Computed values

[r2SCAN] tetragonal Lu5YCu4 intermetallic in P4mm: density = 9.42 g/cm³, energy above competing phases = 34 meV/atom, cohesive energy = 4.32 eV/atom, states at Fermi level = 0.69 per eV per atom
[r2SCAN] tetragonal HfAu2 intermetallic in I4/mmm: density = 17.35 g/cm³, energy above competing phases = -45 meV/atom, cohesive energy = 5.01 eV/atom, states at Fermi level = 0.36 per eV per atom